DFT results

| crystal | symmetry | case | functional | remark | formation energy [eV] |
|---|---|---|---|---|---|
| Al5Fe | P21/m | neutral V_{Al} (site 4 of 4), 36-site supercell, μ_Fe at the Fe-rich limit | HSE | doubtful: it includes the strain energy of another functional's geometry | 1.95 |
| N4TiW3 | Imm2 | neutral N_{i}, 32-atom supercell, referenced to the pure elements | r²SCAN+SOC | doubtful: it includes the strain energy of another functional's geometry | 3.93 |
| AlPtU | P-62m | neutral U_{Pt} (next to 3 Al and 6 U), 27-atom supercell, referenced to the pure elements | GGA-PBEsol | - | 1.51 |
| As2In5NP2 | Cm | neutral In_{i}, 30-atom supercell, referenced to the pure elements | r²SCAN+D3(BJ)-ATM | doubtful: it includes the strain energy of another functional's geometry | 2.24 |
| ordered Hf0.5Zr0.5O2 | I41md | neutral V_{Hf}, 24-atom supercell, referenced to the pure elements | SevenNet-0+D3(BJ) (machine-learned potential) | - | 16.48 |
| Pd13Pt3 | Amm2 | neutral He_{i}, 32-site supercell, μ_Pd at the Pd-rich limit | r²SCAN | - | 3.70 |
| ZrPtPd2 | P4/mmm | neutral Pt vacancy, 32-atom cell, from the pure elements | GGA-PBEsol | - | 2.80 |
| BaCaN4 | C2 | neutral Ca interstitial, 24-atom cell, from the pure elements | r²SCAN | - | 2.44 |
| Al3RuSn2Y3 | P31m | neutral V_{Sn}, 27-atom supercell, referenced to the pure elements | GGA-PBEsol | - | 2.49 |
| AuIn7Sr2 | P4mm | neutral B_{i}, 30-atom supercell, referenced to the pure elements | HSE | doubtful: it includes the strain energy of another functional's geometry | 3.13 |
| CaZn6Zr2 | P6/mmm | neutral V_{Zr}, 27-atom supercell, referenced to the pure elements | LDA | doubtful: it includes the strain energy of another functional's geometry | 3.69 |
| InKTe2 | I4/mcm | neutral Te_{i}, 32-atom supercell, referenced to the pure elements | HSE | doubtful: it includes the strain energy of another functional's geometry | 1.37 |